DFT results

H₂S adsorbate on the clean (0001) surface of ruthenium, not dissociated, surface concentration 0.99E14 cm-2 by rev-vdW-DF2 (remark: at best metastable, as a reacted form is lower in r2SCAN+rVV10) → shortest S-Ru bond length between adsorbate and surface 2.33 Å